DFT results

crystal  space group  method  result
doubly ordered perovskite NaHoNiWO<sub>6</sub>  -  r2SCAN+U  V<sub>zz</sub>(Na) -0.72 ×10²¹ V/m²; electric field gradient asymmetry η at the sodium nucleus 0.73; magnitude of e²qQ/h at the Na site 1.82 MHz; highest Na NQR frequency 0.988 MHz; V<sub>zz</sub>(Ni) -1.05 ×10²¹ V/m²; electric field gradient asymmetry η at the nickel nucleus 0.61
triclinic C<sub>12</sub>H<sub>14</sub>Cl<sub>2</sub>N<sub>2</sub>OS  P-1  r2SCAN+rVV10  valence-band separation E<sub>v1</sub> − E<sub>v2</sub> 0.02 eV